Simulation summary

We ran RPBE//r²SCAN+rVV10 on an inhibitor layer of pyridine (bound by pyridine → C5H4N* + ½ H2) on Mo(110) (clean surface) (A = 1.54 nm² per cell) (remark: r2SCAN+rVV10 missed its lab check on layers' densities and losses) and found that its reaction energy per newly adsorbed molecule as the surface density rises from 0 to 0.7 molecules/nm² is -0.76 eV, its reaction energy per newly adsorbed molecule as the surface density rises from 0.7 to 1.3 molecules/nm² is -0.58 eV, its reaction energy per newly adsorbed molecule as the surface density rises from 1.3 to 2 molecules/nm² is -0.71 eV, its reaction energy per newly adsorbed molecule as the surface density rises from 2 to 2.6 molecules/nm² is -0.57 eV, its reaction energy per newly adsorbed molecule as the surface density rises from 2.6 to 3.3 molecules/nm² is -0.21 eV and its reaction energy per newly adsorbed molecule as the surface density rises from 3.3 to 3.9 molecules/nm² is -0.38 eV.
We ran optB88-vdW on rev-vdW-DF2 geometries on an ordered monolayer of the carboxylic acid C11H5F17O2 (R-COOH → RCOO* + H*, R = 1H,1H,2H,2H-perfluorodecyl, H* on a surface anion) on bare monoclinic HfO2(001) (remark: not checked against measurements; a small difference, which magnifies errors; at one density or more, includes a rearrangement of the surface) and found that its differential reaction energy per molecule from 1.90 to 2.53 molecules/nm² (negative = favorable) is -3.2 eV and its differential reaction energy per molecule from 2.53 to 3.79 molecules/nm² (negative = favorable) is -3.3 eV.